First-principles data

## MgB2GeO6 [R-3]
GGA-PBEsol results
mean electron effective mass: 1.07 m_e